Task: estimate the LDA result for Al3GaP2As2 (P-1) (remark: doubtful: it includes the strain energy of another functional's geometry).
Answer: mixing enthalpy with respect to P21/m Ga₂PAs and P21/m Al₂PAs -5.083 meV/atom